First-principles data

formula; case; theory; remark; Arrhenius activation energy for product desorption into the gas phase at 250 °C [eV]; log10[k_des(product) (s⁻¹)] at 250 °C
methylated amorphous SiO2 (a model of SiOCH), with 2.8 Si-CH3 and 1.4 OH per nm²; "reaction [CHO2]* + Ru(EtCp)2 → EtCp* + [CHO2]Ru(EtCp) (Ru(EtCp)2 = bis(ethylcyclopentadienyl)ruthenium) at a full inhibitor layer of HCOOH (bound by HCOOH + OH* → CHO2* + H2O; 1.4 per nm²), 1.45 nm² cell, gas at 10 Pa"; transition-state theory on ωB97M-V//r2SCAN+rVV10; "not checked against measurements; one patch of a glass that a learned potential made; the slab may have a lower form; with estimated vibrations"; 0.84; 8.8
amorphous Si3N4 with 4.3 NH2 and 4.3 NH per nm²; "reaction Ru(tmm)(CO)3 → Ru(tmm)(CO)2* + CO (Ru(tmm)(CO)3 = tricarbonyl(trimethylenemethane)ruthenium) at a full inhibitor layer of butylamine (bound by BuNH2 → C4H11N*; 1.7 per nm²), less one molecule per cell,, 1.16 nm² cell, gas at 10 Pa"; transition-state theory on optB88-vdW//r2SCAN+rVV10; "not checked against measurements; its edge-sharing tetrahedra may be unusually reactive; one patch of a glass that a learned potential made; other bonds change too; the slab has a lower form; with estimated vibrations"; 0.22; 12.1
amorphous HfO2 surface with an OH density of 6.7 nm⁻²; "reaction [C4H9S]* + HfCp2Cl2 → Cl* + [C4H9S]Hf(C5H5)2Cl (HfCp2Cl2 = dichlorobis(cyclopentadienyl)hafnium) at a full inhibitor layer of butanethiol (bound by BuSH + OH* → C4H9S* + H2O; 3.3 per nm²), cell footprint 1.19 nm², gas pressure set to 10 Pa"; transition-state theory on ωB97M-V//r2SCAN+rVV10; "not checked against measurements; one patch of a glass that a learned potential made; the separated products may be too high; with estimated vibrations"; 1.19; 9.1
amorphous Al2O3 surface with an OH density of 7.2 nm⁻²; "reaction C4H7O2* + H* → nPrCOOH at a full inhibitor layer of butanoic acid (bound by nPrCOOH + OH* → C4H7O2* + H2O; 4.5 per nm²), slab cell with a surface area of 1.11 nm²"; transition-state theory on optB88-vdW//r2SCAN+rVV10; "r2SCAN+rVV10 missed its lab check on layers' densities and losses; one patch of a glass that a learned potential made; other bonds change too; the slab has a lower form"; 1.57; 3.8
amorphous TiO2 with 4.1 OH per nm²; "reaction O-H* + HfCl4 → O-HfCl3* + HCl at a full inhibitor layer of butanethiol (bound by BuSH + OH* → C4H9S* + H2O; 2.7 per nm²), 1.46 nm² cell, gas at 10 Pa"; transition-state theory on HSE06-D3(BJ)//r2SCAN+rVV10; "not checked against measurements; one patch of a glass that a learned potential made; with estimated vibrations"; 0.52; 10.8
amorphous Ta2O5 surface with an OH density of 4.7 nm⁻²; "reaction C5H13O3Si* + H* → C5H14O3Si at a full inhibitor layer of trimethoxy(propyl)silane (bound by Si(nPr)(OMe)3 + H* → SiC5H13O2* + CH4O; 1.6 per nm²), slab cell with a surface area of 1.27 nm²"; transition-state theory on ωB97M-V//r2SCAN+rVV10; "r2SCAN+rVV10 missed its lab check on layers' densities and losses; one patch of a glass that a learned potential made; other bonds change too; the slab has a lower form"; 1.91; 2.8